Simulation summary

α-silicon nitride, Ca_Si, 6c site, 4-fold coordinated by nitrogen, average site–N distance 1.74 Å by r2SCAN (remark: this charge state isn't settled) -> dNN(Ca–N) at q = -2 2.26 Å, off-center distance of the Ca dopant, charge state -2 2.06 Å